Simulation summary

* amorphous Ga-Zn-O with Ga:Zn = 1:1, O atom (bonded to 2 Ga and 1 Zn at 1.83 to 1.98 Å), defect-free, melt-quenched sample 4: HSE06 on r2SCAN geometries (remark: such values missed their lab check; a learned potential made the glass) ¹⁷O C_Q 4.50 MHz
* amorphous Ga-Zn oxide (Ga:Zn = 1:5), O atom (neighbours Ga at 1.85 Å (which has 4 O), Zn at 1.97 Å (4 O), Zn at 2.01 Å (4 O), Zn at 2.03 Å (3 O); 3.35 Å from the defect) at an O vacancy (charge 0; the missing O was bonded to 4 Zn; nearest metals Zn at 1.5 Å, Zn at 1.7 Å, Zn at 2.4 Å, Zn at 2.9 Å and Zn at 3.0 Å): HSE06 on r2SCAN geometries (remark: such values missed their lab check; a learned potential made the glass; includes a lasting rearrangement of the glass) ¹⁷O C_Q -1.77 MHz, EFG tensor asymmetry 0.69
* amorphous In-Ga-Zn oxide (In:Ga:Zn = 3:1:2), O atom (bonded to 4 In; 3.60 Å from the defect) at interstitial H (charge -1; as H on metal; nearest metals In at 1.9 Å, In at 2.0 Å, Zn at 2.3 Å, Zn at 2.8 Å and In at 3.2 Å): LAK on r2SCAN geometries (remark: such values missed their lab check; a learned potential made the glass; usually not the lowest form at this charge) ¹⁷O C_Q -1.96 MHz
* a-InGaZnO (In:Ga:Zn = 2:1:3), O atom (bonded to 2 In and 1 Ga at 1.89 to 2.13 Å), defect-free, melt-quenched sample 4: r2SCAN (remark: such values missed their lab check; a learned potential made the glass) ¹⁷O C_Q -1.21 MHz, EFG tensor asymmetry 0.73
* amorphous Ga2O3, O atom (bonded to 3 Ga; 3.01 Å from the defect) at interstitial H (charge -1; as H on metal; nearest metals Ga at 1.6 Å, Ga at 2.8 Å, Ga at 2.9 Å, Ga at 3.0 Å and Ga at 3.2 Å): r2SCAN (remark: such values missed their lab check; a learned potential made the glass; usually not the lowest form at this charge) ¹⁷O C_Q 4.56 MHz, EFG tensor asymmetry 0.59
* amorphous In-Ga-Zn oxide (In:Ga:Zn = 2:3:1), O atom (bonded to 1 In, 1 Ga and 2 Zn; 3.90 Å from the defect) at interstitial H (charge -1; as a hydroxyl; nearest metals Ga at 2.6 Å, Ga at 2.6 Å, Ga at 2.8 Å, Ga at 3.4 Å and Zn at 3.4 Å): r2SCAN (remark: such values missed their lab check; a learned potential made the glass; it may ionize in a larger cell; metals trap two of the electrons, and in HSE06 such forms are almost never as stable as charge +1) ¹⁷O C_Q -1.07 MHz, EFG tensor asymmetry 0.59
* a-InGaZnO (In:Ga:Zn = 1:4:1), O atom (bonded to 1 In, 2 Ga and 1 Zn; to 1 In, 1 Ga and 1 Zn without the defect; 2.41 Å from the defect) at interstitial H (charge -1; as H on metal; nearest metals Zn at 1.7 Å, Zn at 1.7 Å, Ga at 2.6 Å, Ga at 3.1 Å and In at 3.3 Å): LAK on r2SCAN geometries (remark: such values missed their lab check; a learned potential made the glass; usually not the lowest form at this charge) ¹⁷O C_Q 4.57 MHz
* amorphous Ga-Zn oxide (Ga:Zn = 1:2), O atom (bonded to 1 Ga and 2 Zn; to 2 Ga and 1 Zn without the defect; 3.77 Å from the defect) at interstitial H (charge -1; as a hydroxyl; nearest metals Zn at 2.2 Å, Zn at 2.4 Å, Zn at 2.4 Å, Zn at 2.5 Å and Zn at 2.6 Å): LAK on r2SCAN geometries (remark: such values missed their lab check; a learned potential made the glass; metals trap two of the electrons, and in HSE06 such forms are almost never as stable as charge +1; includes a lasting rearrangement of the glass; the sign means little, as η is near 1) ¹⁷O C_Q -3.98 MHz